Crystal, Symmetry, System, Functional, Result, measured
In2Al3NP4, "R3m, No. 160", at 4 GPa, PBEsol, lattice constant a 3.774 Å; lattice constant c 46.98 Å; density 3.855 g/cm³; mean distance to the nearest neighbour 2.252 Å; shortest distance from Al to its first shell of neighbours 1.870 Å; longest distance from Al to its first shell of neighbours 2.329 Å, -
2H-SiGe, -, uniaxial [11-20] strain of +2.4%, PBEsol, lattice constant a 3.905 Å; lattice constant c 6.425 Å; density 3.885 g/cm³; mean distance to the nearest neighbour 2.395 Å; shortest distance from Si to its first shell of neighbours 2.395 Å; longest distance from Si to its first shell of neighbours 2.415 Å, -
KH2PO3Te, Cm, +1.2% uniaxial strain along [010], r2SCAN, lattice constant a 6.656 Å; lattice constant b 6.524 Å; lattice constant c 6.421 Å; density 3.105 g/cm³; mean distance to the nearest neighbour 1.553 Å; shortest distance from H to its first shell of neighbours 1.017 Å, -
MoNbSe4, "P-6m2, No. 187", (0001) plane strained biaxially by +1.6%, PBE+D3(BJ), lattice constant a 3.403 Å; lattice constant c 12.51 Å; density 6.681 g/cm³; mean distance to the nearest neighbour 2.572 Å; shortest distance from Se to its first shell of neighbours 2.553 Å; longest distance from Se to its first shell of neighbours 2.590 Å, -
MgZn2S2Se, "P3m1, No. 156", -, PBEsol, lattice constant a 3.920 Å; lattice constant c 9.642 Å; density 3.859 g/cm³; mean distance to the nearest neighbour 2.355 Å, -
GaAlP2, "R3m, No. 160", (0001) plane strained biaxially by -1.2%, PBEsol, lattice constant a 3.811 Å; lattice constant c 38.02 Å; density 3.306 g/cm³; mean distance to the nearest neighbour 2.344 Å; shortest distance from Ga to its first shell of neighbours 2.341 Å; longest distance from Ga to its first shell of neighbours 2.356 Å, -
Ti2VCu3, "P3m1, No. 156", at 8 GPa, LDA, lattice constant a 2.528 Å; lattice constant c 13.14 Å; density 7.700 g/cm³; mean distance to the nearest neighbour 2.511 Å; shortest distance from Ti to its first shell of neighbours 2.528 Å; longest distance from Ti to its first shell of neighbours 2.786 Å, -
WMo2N3, P-6m2, -, r2SCAN, lattice constant a 2.849 Å; lattice constant c 17.16 Å; density 11.51 g/cm³; mean distance to the nearest neighbour 2.169 Å, -
K3MoCl6, "Fm-3m, No. 225", -, PBEsol, lattice constant a 10.58 Å; density 2.388 g/cm³; mean distance to the nearest neighbour 2.725 Å, -
LaVRe2Si, "C2/m, No. 12", -, PBE, lattice constant a 22.58 Å; lattice constant b 4.165 Å; lattice constant c 4.155 Å; β of the conventional cell 100.6 °, -
VMo2IrO8, "Imm2, No. 44", at 10 GPa, r2SCAN, lattice constant a 6.662 Å; lattice constant b 6.618 Å; lattice constant c 5.575 Å; density 7.608 g/cm³; mean distance to the nearest neighbour 1.899 Å; mean distance from the Mo site to its 6 nearest neighbours 1.972 Å, -
PbHgTe2, "R-3m, No. 166", -, r2SCAN, lattice constant a 4.481 Å; lattice constant c 21.69 Å; density 8.758 g/cm³; mean distance to the nearest neighbour 3.126 Å; shortest distance from Te to its first shell of neighbours 3.096 Å; longest distance from Te to its first shell of neighbours 3.218 Å, -
WMo3N4, P-3m1, -, LDA, lattice constant a 2.820 Å; lattice constant c 11.31 Å; density 11.25 g/cm³; mean distance to the nearest neighbour 2.141 Å, -
Mg8Pt3Ni3Si2, "R32, No. 155", -, PBE, lattice constant a 7.109 Å; lattice constant c 16.84 Å, -
GeSiCSn, "P3m1, No. 156", -, rev-vdW-DF2, lattice constant a 3.352 Å; lattice constant c 15.18 Å; density 5.204 g/cm³; mean distance to the nearest neighbour 2.177 Å; shortest distance from C to its first shell of neighbours 1.899 Å; longest distance from C to its first shell of neighbours 2.107 Å, -
α-quartz SiO2, -, (0001) plane strained biaxially by -0.8%, LDA, lattice constant a 4.813 Å; lattice constant c 5.359 Å; density 2.784 g/cm³; mean distance to the nearest neighbour 1.602 Å; shortest distance from O to its first shell of neighbours 1.602 Å; longest distance from O to its first shell of neighbours 1.608 Å, "unstrained SiO2 (quartz, P3121): a = 4.91, c = 5.394 Å; unstrained SiO2 (α-quartz (low quartz), P3121): density = 2.65 g/cm³"
In2Al4N5P, "P3m1, No. 156", (0001) plane strained biaxially by +0.5%, PBEsol, lattice constant a 3.369 Å; lattice constant c 16.53 Å; density 4.481 g/cm³; mean distance to the nearest neighbour 1.958 Å; shortest distance from Al to its first shell of neighbours 1.867 Å; longest distance from Al to its first shell of neighbours 2.017 Å, -
Nb8Cr2Sn3Si3, Fmm2, -, PBE, lattice constant a 5.123 Å; lattice constant b 14.68 Å; lattice constant c 14.71 Å, -
NbVSi4, P2, -, PBE, lattice constant a 4.686 Å; lattice constant b 13.02 Å; lattice constant c 4.706 Å; β of the conventional cell 119.6 °, -
Al3B5N8, "Pmm2, No. 25", at 6 GPa, rev-vdW-DF2, lattice constant a 5.422 Å; lattice constant b 5.621 Å; lattice constant c 4.809 Å; density 2.800 g/cm³; mean distance to the nearest neighbour 1.512 Å; shortest distance from B to its first shell of neighbours 1.379 Å, -
Au6CdZrSe6, "R3, No. 146", at 6 GPa, PBEsol, lattice constant a 7.037 Å; density 11.10 g/cm³; mean distance to the nearest neighbour 2.598 Å; shortest distance from Zr to its first shell of neighbours 2.679 Å; longest distance from Zr to its first shell of neighbours 3.003 Å; change in volume -18.00 %, -
ScAgC2, "P4/nmm, No. 129", at 4 GPa, PBE, lattice constant a 3.581 Å; lattice constant c 7.855 Å; density 5.832 g/cm³; mean distance to the nearest neighbour 1.799 Å; shortest distance from Ag to its first shell of neighbours 2.396 Å; longest distance from Ag to its first shell of neighbours 2.532 Å, -
ReMoO6, "P4/mmm, No. 123", (001) plane strained biaxially by -1%, LDA, lattice constant a 5.240 Å; lattice constant c 3.746 Å; density 6.106 g/cm³; mean distance to the nearest neighbour 1.848 Å; longest distance from Re to its first shell of neighbours 1.873 Å; strain normal to the (001) plane 0.165 %, -
Co2Ni3Cu2, "R3m, No. 160", (0001) plane strained biaxially by -3%, PBE, lattice constant a 2.426 Å; lattice constant c 44.10 Å; density 9.332 g/cm³; mean distance to the nearest neighbour 2.426 Å; shortest distance from Cu to its first shell of neighbours 2.426 Å; longest distance from Cu to its first shell of neighbours 2.590 Å, -